{"formula": "α-cristobalite SiO2(101) with 4.9 single silanols per nm²", "case": "etch step H(g) → H (on the site's own Si), with the surface's Si-C parted (the first reaction of H• near the Si-O back bond of (*CH2)2(*O)SiF; CH2 in place of two of the site's O neighbours), 1.63 nm² cell", "xc": "HSE06-D3(BJ)//r2SCAN+rVV10", "theoretical E_g of the thin slab before reaction, surface states included [eV]": 7.11, "energy of the highest occupied state of the initial slab, referenced to vacuum [eV]": -8.38, "vacuum-aligned LUMO level of the starting slab [eV]": -1.28, "theoretical band gap of the thin slab at the transition state, including surface states [eV]": 2.85, "theoretical band gap of the thin slab with adsorbed products, including surface states [eV]": 3.82}
{"formula": "Cl-covered Si(111)", "case": "reaction SiH4(g) + Cl* → SiH3* + HCl(g) (exchange with a surface group; the two bonds swap partners) at a surface Si atom, 1.15 nm² cell", "xc": "HSE06-D3(BJ)//r2SCAN+rVV10", "remark": "its k-points omit Γ, so the gap may be too wide", "theoretical thin-slab E_g including surface states prior to reaction [eV]": 1.61, "energy of the slab's highest occupied state with respect to vacuum prior to reaction [eV]": -6.34, "E_LUMO − E_vac of the slab before reaction [eV]": -4.73, "theoretical thin-slab band gap including surface states at the transition state [eV]": 1.61, "theoretical electronic gap of the thin slab model with its surface states following the reaction and release of any volatile product [eV]": 1.63, "post-reaction HOMO level of the slab relative to E_vac (any gaseous by-product removed) [eV]": -6.16}
{"formula": "β-Si3N4(0001) with respective NH2 and NH surface densities of 6.0 and 6.0 nm⁻²", "case": "reaction N-H* + SiMe4 → N-SiMe3* + CH4 (first ligand exchange), 1.50 nm² cell", "xc": "HSE06-D3(BJ)//r2SCAN+rVV10", "theoretical thin-slab E_g including surface states prior to reaction [eV]": 4.14, "energy of the slab's highest occupied state with respect to vacuum prior to reaction [eV]": -4.87, "E_LUMO − E_vac of the slab before reaction [eV]": -0.73, "theoretical thin-slab band gap including surface states at the transition state [eV]": 4.03, "theoretical electronic gap of the thin slab model with its surface states following the reaction and release of any volatile product [eV]": 4.24, "post-reaction HOMO level of the slab relative to E_vac (any gaseous by-product removed) [eV]": -5.05}
{"formula": "Ge(100)-(2×1), with one H on each dimer atom", "case": "etch step Br2(g) → Br (held as an anion, near the surface but with no covalent bond to it) + Br (on a further Ge and a further Ge), with the surface's Ge-Ge parted (the first reaction of Br2 near the Ge-Ge back bond of (*Ge)2GeBr2; once the site has reacted with 1 HBr), 1.28 nm² cell", "xc": "HSE06-D3(BJ)//r2SCAN+rVV10", "remark": "its k-points omit Γ, so the gap may be too wide", "theoretical E_g of the thin slab before reaction, surface states included [eV]": 1.85, "energy of the highest occupied state of the initial slab, referenced to vacuum [eV]": -5.42, "vacuum-aligned LUMO level of the starting slab [eV]": -3.57, "theoretical band gap of the thin slab at the transition state, including surface states [eV]": 1.47, "theoretical band gap of the thin slab with adsorbed products, including surface states [eV]": 1.70}
{"formula": "Si0.5Ge0.5(100)-(2×1):F (one F per dimer atom)", "case": "etch step (*Ge)(*Si)(*SiF)GeF + H(g) → (*Ge)(*Si)GeHF + *SiF• (H• breaking the Ge-Si dimer bond, from the Ge side), at a site with one Ge that starts bonded to F at 1.75, Si at 2.40, Si at 2.47 and Ge at 2.44 Å, whose 2.47 Å bond breaks, 1.22 nm² cell", "xc": "HSE06-D3(BJ)//r2SCAN+rVV10", "remark": "its k-points omit Γ, so the gap may be too wide; one random arrangement of the alloy", "theoretical E_g of the thin slab before reaction, surface states included [eV]": 1.82, "energy of the highest occupied state of the initial slab, referenced to vacuum [eV]": -7.38, "vacuum-aligned LUMO level of the starting slab [eV]": -5.55}
{"formula": "amorphous Al2O3 with 7.2 F per nm²", "case": "etch step *AlF + *O + HF(g) + H2O(g) → *AlF-F + *O-H + H2O(g) (HF splitting its H-F bond over AlF and O, with H2O as the proton's relay), at a site with one Al that starts bonded to F at 1.78, O at 1.80, O at 1.88, O at 1.88 and O at 1.88 Å, 1.11 nm² cell", "xc": "HSE06-D3(BJ)//r2SCAN+rVV10", "remark": "one patch of a glass that a learned potential made; one site of one small amorphous model; the saddle covers only a later part of the step; the surface is metastable, as it has a lower form", "theoretical band gap of the thin slab at the transition state, including surface states [eV]": 5.68}